Computed values

A Zn atom (bonded to 4 O; 3.19 Å from the defect) at an O vacancy holding two H (charge 0; as two H on metals; the missing O was bonded to 1 Ga and 3 Zn; nearest metals Ga at 1.8 Å, Zn at 2.0 Å, Zn at 2.7 Å, Zn at 2.8 Å and Zn at 3.1 Å) in amorphous oxide of Ga and Zn in the atomic ratio 1:5 was studied in DFT-r2SCAN (remark: not checked against measurements; a learned potential made the glass; with the core hole its sign may differ), where its initial-state Zn 1s core-level shift (CLS) from the mean Zn binding energy in the defect-free film equals -0.13 eV and its change in the atom's initial-state Zn 1s binding energy on introducing the defect equals 0.02 eV. A Zn atom (bonded to 3 O; to 4 O without the defect; 2.22 Å from the defect) at an O vacancy (charge 0; the missing O was bonded to 4 Zn; nearest metals Zn at 1.5 Å, Zn at 1.6 Å, Zn at 1.9 Å, Zn at 2.2 Å and Zn at 3.1 Å) in amorphous Ga-Zn oxide (Ga:Zn = 1:2) was studied in DFT-r2SCAN (remark: not checked against measurements; a learned potential made the glass; with the core hole its sign may differ), where its initial-state Zn 1s core-level shift (CLS) from the mean Zn binding energy in the defect-free film equals 0.99 eV and its change in the atom's initial-state Zn 1s binding energy on introducing the defect equals 0.80 eV. Within DFT-r2SCAN, a Zn atom (bonded to 4 O; 2.74 Å from the defect) at an O vacancy holding one H (charge +1; as H on metal; the missing O was bonded to 1 In and 3 Zn; nearest metals Zn at 1.7 Å, In at 1.9 Å, Zn at 2.2 Å, Zn at 2.7 Å and In at 3.3 Å) in amorphous oxide of In and Zn in the atomic ratio 1:2 (remark: not checked against measurements; a learned potential made the glass; without the cell's charged background, about 0.2 eV higher per unit of positive charge; with the core hole its sign may differ) is found to have an initial-state Zn 1s core-level shift (CLS) from the mean Zn binding energy in the defect-free film of 0.13 eV and a change in the atom's initial-state Zn 1s binding energy on introducing the defect of 0.11 eV. Within DFT-r2SCAN, a Zn atom (neighbours O at 1.92, 1.93, 1.99 and 2.10 Å; nearest metal Zn at 2.98 Å) in amorphous In-Zn oxide (In:Zn = 1:1) (defect-free, quenched sample 5) (remark: not checked against measurements; a learned potential made the glass) is found to have an initial-state Zn 1s core-level shift (CLS) from the mean Zn binding energy in the defect-free film of -0.23 eV. A Zn atom (neighbours O at 1.87, 1.94 and 2.01 Å; H at 1.63 Å; nearest metal Ga at 3.00 Å; 1.63 Å from the defect) at interstitial H (charge -1; as H on metal; nearest metals Zn at 1.6 Å, Zn at 1.7 Å, Zn at 2.8 Å, Ga at 3.0 Å and Zn at 3.1 Å) in amorphous Ga-Zn oxide (Ga:Zn = 2:1) was studied in DFT-r2SCAN (remark: not checked against measurements; a learned potential made the glass; usually not the lowest form at this charge; without the cell's charged background, about 0.2 eV higher per unit of positive charge; with the core hole its sign may differ), where its initial-state Zn 1s core-level shift (CLS) from the mean Zn binding energy in the defect-free film equals 0.12 eV and its change in the atom's initial-state Zn 1s binding energy on introducing the defect equals 0.08 eV. Within DFT-r2SCAN, a Zn atom (bonded to 4 O; 3.29 Å from the defect) at interstitial H (charge -1; as a hydroxyl; nearest metals Zn at 2.4 Å, Ga at 2.5 Å, Ga at 2.5 Å, Ga at 2.6 Å and Zn at 3.3 Å) in a-InGaZnO (In:Ga:Zn = 2:1:3) (remark: not checked against measurements; a learned potential made the glass; metals trap two of the electrons, and in HSE06 such forms are almost never as stable as charge +1; includes a lasting rearrangement of the glass; without the cell's charged background, about 0.2 eV higher per unit of positive charge; with the core hole its sign may differ) is found to have an initial-state Zn 1s core-level shift (CLS) from the mean Zn binding energy in the defect-free film of 0.51 eV and a change in the atom's initial-state Zn 1s binding energy on introducing the defect of 0.32 eV.